r2SCAN run on rhombohedral Ca9Sn5 (R-3) finished: electrons per atom (filled shells, Sn 5s) = 1.7, band centre from the valence band top (filled shells, Sn 5s) = -6.59 eV, electrons per atom (filled shells, Sn 5p) = 4.3, band centre from the valence band top (filled shells, Sn 5p) = -1.16 eV
r2SCAN+rVV10 run on monoclinic C3H12BiCl3N6S3 (Cc) finished: electrons per atom (filled shells, N 2p) = 4.0, band centre from the valence band top (filled shells, N 2p) = -5.96 eV, electrons per atom (filled shells, H 1s) = 0.5, band centre from the valence band top (filled shells, H 1s) = -8.05 eV, electrons per atom (filled shells, S 3p) = 4.4, band centre from the valence band top (filled shells, S 3p) = -1.69 eV
r2SCAN run on monoclinic Ba5IrAg (C2/c) finished: electrons per atom (filled shells, Ba 5p) = 6.0, band centre from the Fermi level (filled shells, Ba 5p) = -14.39 eV, electrons per atom (filled shells, Ir 5d) = 8.9, band centre from the Fermi level (filled shells, Ir 5d) = -2.05 eV, electrons per atom (filled shells, Ag 4d) = 9.9, band centre from the Fermi level (filled shells, Ag 4d) = -4.91 eV
r2SCAN+U run on triclinic FeVO4·H2O (P-1) finished: electrons per atom (filled shells, Fe 3d) = 5.6, band centre from the valence band top (filled shells, Fe 3d) = -5.57 eV, electrons per atom (filled shells, V 3d) = 2.9, band centre from the valence band top (filled shells, V 3d) = -3.09 eV, electrons per atom (filled shells, O 2p) = 4.9, band centre from the valence band top (filled shells, O 2p) = -2.52 eV
r2SCAN+U run on PuBO3 (P21/m) finished: electrons per atom (filled shells, Pu 6d) = 1.1, band centre from the valence band top (filled shells, Pu 6d) = -5.53 eV, electrons per atom (filled shells, Pu 5f) = 5.2, band centre from the valence band top (filled shells, Pu 5f) = -0.88 eV, electrons per atom (filled shells, B 2p) = 1.0, band centre from the valence band top (filled shells, B 2p) = -6.65 eV
r2SCAN run on Er5Si3 (P63/mcm) finished: electrons per atom (filled shells, Er 5d) = 2.1, band centre from the Fermi level (filled shells, Er 5d) = -2.04 eV, electrons per atom (filled shells, Si 3p) = 3.2, band centre from the Fermi level (filled shells, Si 3p) = -2.21 eV
r2SCAN run on orthorhombic YMgInAl (Pmmm) finished: electrons per atom (filled shells, Y 4d) = 2.6, band centre from the Fermi level (filled shells, Y 4d) = -1.81 eV, electrons per atom (filled shells, In 5s) = 1.2, band centre from the Fermi level (filled shells, In 5s) = -5.75 eV, electrons per atom (filled shells, In 5p) = 2.5, band centre from the Fermi level (filled shells, In 5p) = -2.49 eV
r2SCAN run on trigonal NaLiZnS2 (P3m1) finished: electrons per atom (filled shells, Zn 3d) = 10, band centre from the valence band top (filled shells, Zn 3d) = -6.16 eV, electrons per atom (filled shells, S 3p) = 5.3, band centre from the valence band top (filled shells, S 3p) = -1.81 eV
r2SCAN+U run on PuTa2O7 (C2/m) finished: electrons per atom (filled shells, Pu 6d) = 1.2, band centre from the valence band top (filled shells, Pu 6d) = -3.50 eV, electrons per atom (filled shells, Pu 5f) = 4.7, band centre from the valence band top (filled shells, Pu 5f) = -1.25 eV, electrons per atom (filled shells, Ta 5d) = 2.3, band centre from the valence band top (filled shells, Ta 5d) = -4.16 eV
r2SCAN+U run on monoclinic Tl2CeInCl6 (P21/c) finished: electrons per atom (filled shells, In 5s) = 1.9, band centre from the valence band top (filled shells, In 5s) = -2.45 eV, electrons per atom (filled shells, In 5p) = 0.7, electrons per atom (filled shells, Cl 3p) = 5.4, band centre from the valence band top (filled shells, Cl 3p) = -3.02 eV
r2SCAN run on monoclinic CaSiAs2 (C2/c) finished: electrons per atom (filled shells, Si 3p) = 2.5, electrons per atom (filled shells, As 4s) = 1.6, band centre from the valence band top (filled shells, As 4s) = -10.47 eV, electrons per atom (filled shells, As 4p) = 4.1, band centre from the valence band top (filled shells, As 4p) = -2.45 eV
r2SCAN run on orthorhombic Sr2Ni9Ge (Cmmm) finished: electrons per atom (filled shells, Ni 3d) = 8.9, band centre from the Fermi level (filled shells, Ni 3d) = -1.73 eV, electrons per atom (filled shells, Ge 4s) = 1.5, band centre from the Fermi level (filled shells, Ge 4s) = -9.44 eV, electrons per atom (filled shells, Ge 4p) = 3.3, band centre from the Fermi level (filled shells, Ge 4p) = -3.86 eV
r2SCAN+U run on triclinic SrMgV(PO4)2 (P-1) finished: electrons per atom (filled shells, V 3d) = 3.5, band centre from the valence band top (filled shells, V 3d) = -0.88 eV, electrons per atom (filled shells, P 3p) = 1.0, band centre from the valence band top (filled shells, P 3p) = -7.87 eV, electrons per atom (filled shells, O 2p) = 5.1, band centre from the valence band top (filled shells, O 2p) = -5.60 eV
r2SCAN run on monoclinic Bi3O4Cl (C2/c) finished: electrons per atom (filled shells, Cl 3p) = 5.6, band centre from the valence band top (filled shells, Cl 3p) = -1.94 eV
r2SCAN run on tetragonal YPd2P2 (I4/mmm) finished: electrons per atom (filled shells, Y 4d) = 2.1, band centre from the Fermi level (filled shells, Y 4d) = -3.43 eV, electrons per atom (filled shells, Pd 4d) = 9.3, band centre from the Fermi level (filled shells, Pd 4d) = -3.96 eV, electrons per atom (filled shells, P 3p) = 3.6, band centre from the Fermi level (filled shells, P 3p) = -5.17 eV
r2SCAN run on tetragonal SrCu2Ge2 (I4/mmm) finished: electrons per atom (filled shells, Cu 3d) = 9.7, band centre from the Fermi level (filled shells, Cu 3d) = -3.25 eV, electrons per atom (filled shells, Ge 4s) = 1.6, band centre from the Fermi level (filled shells, Ge 4s) = -8.65 eV, electrons per atom (filled shells, Ge 4p) = 3.5, band centre from the Fermi level (filled shells, Ge 4p) = -2.81 eV